Calculated properties

| formula | symmetry | system | theory | remark | result |
|---|---|---|---|---|---|
| WSn2Se6 | P-6m2 | - | r²SCAN+rVV10 | - | D_calc 6.606 g/cm^3; ⟨dNN⟩ 2.672 Å; lattice constant a 3.604 Å; lattice parameter c 20.01 Å; average distance from the Sn site to its 6 nearest neighbors 2.705 Å |
| CsYCl2Br2 | R3m | - | r²SCAN | - | D_calc 3.635 g/cm^3; ⟨dNN⟩ 2.907 Å; lattice constant a 5.123 Å; lattice parameter c 27.28 Å; average distance from the Cs site to its 8 nearest neighbors 3.620 Å |
| Y3PdIn5 | P-62m | - | GGA-PBEsol | - | D_calc 7.508 g/cm^3; ⟨dNN⟩ 2.893 Å; lattice constant a 7.384 Å; lattice parameter c 4.436 Å; average distance from the Pd site to its 9 nearest neighbors 2.886 Å |
| MoPt2S6 | C2/m | - | r²SCAN+rVV10 | - | D_calc 6.570 g/cm^3; ⟨dNN⟩ 2.398 Å; lattice constant a 12.32 Å; b 3.481 Å; lattice parameter c 8.138 Å; β angle of the conventional unit cell 100.7 deg |
| MoGaOF2 | P4/mmm | - | r²SCAN | - | D_calc 5.192 g/cm^3; ⟨dNN⟩ 2.200 Å; lattice constant a 4.269 Å; lattice parameter c 3.855 Å; average distance from the Ga site to its 12 nearest neighbors 2.924 Å |
| SnZn4O5 | Immm | - | r²SCAN | - | D_calc 6.891 g/cm^3; ⟨dNN⟩ 2.097 Å; lattice constant a 3.054 Å; b 4.512 Å; lattice parameter c 16.10 Å; average distance from the Sn site to its 6 nearest neighbors 2.418 Å |
| MgHg2S3 | Cm | - | HSE06 | - | D_calc 5.818 g/cm^3; ⟨dNN⟩ 2.500 Å; lattice constant a 7.152 Å; b 12.39 Å; lattice parameter c 7.131 Å; β angle of the conventional unit cell 109.5 deg |
| Ca5Mn5O13 | P4/m | - | r²SCAN | not the ground state | D_calc 4.353 g/cm^3; ⟨dNN⟩ 2.010 Å; lattice constant a 8.304 Å; lattice parameter c 3.779 Å; first-shell ⟨d⟩ at the Ca site 2.723 Å |
| W2AlInS8 | C2/m | C2/m atomic arrangement with 0% mixed pairs | HSE06 | - | D_calc 5.266 g/cm^3; ⟨dNN⟩ 2.351 Å; lattice constant a 15.63 Å; b 6.847 Å; lattice parameter c 11.43 Å; β angle of the conventional unit cell 127.8 deg |
| Rh5Cu4 | I4/mmm | - | r²SCAN | - | D_calc 10.95 g/cm^3; ⟨dNN⟩ 2.618 Å; lattice constant a 7.895 Å; lattice parameter c 3.739 Å; average distance from the Cu site to its 12 nearest neighbors 2.634 Å |
| lithium orthoniobate | I-42m | - | r²SCAN | - | D_calc 3.260 g/cm^3; ⟨dNN⟩ 1.900 Å; lattice constant a 4.509 Å; lattice parameter c 8.907 Å; average distance from the Li site to its 4 nearest neighbors 1.976 Å |
| Ti4C2AsSe | P-6m2 | - | r²SCAN | - | D_calc 5.729 g/cm^3; ⟨dNN⟩ 2.287 Å; lattice constant a 3.242 Å; lattice parameter c 11.76 Å; average distance from the Ti site to its 3 nearest neighbors 2.179 Å |
| KAlTe2 | Immm | - | r²SCAN | - | D_calc 3.346 g/cm^3; ⟨dNN⟩ 2.856 Å; lattice constant a 6.483 Å; b 7.856 Å; lattice parameter c 12.52 Å; minimum distance from Al to any other atom 2.602 Å |
| TiPt2Se3Te3 | P3m1 | - | r²SCAN+rVV10 | - | D_calc 8.062 g/cm^3; ⟨dNN⟩ 2.611 Å; lattice constant a 3.827 Å; lattice parameter c 17.18 Å; average distance from the Ti site to its 6 nearest neighbors 2.700 Å |
| MgPb3Sn2S6 | P3m1 | - | r²SCAN | - | D_calc 6.096 g/cm^3; ⟨dNN⟩ 2.872 Å; lattice constant a 4.083 Å; lattice parameter c 20.29 Å; average distance from the S site to its 6 nearest neighbors 2.904 Å |
| Ca2MgAuN | P4/mmm | - | r²SCAN | - | D_calc 5.281 g/cm^3; ⟨dNN⟩ 2.453 Å; lattice constant a 4.865 Å; lattice parameter c 4.190 Å; average distance from the Au site to its 12 nearest neighbors 3.287 Å |